Computed values

When the 237Np Mössbauer spectrum of Rb₂Co₂NpS₄ in C2/m is calculated with r²SCAN, the δIS (Np, rel. to NpAl₂) is 15 mm/s.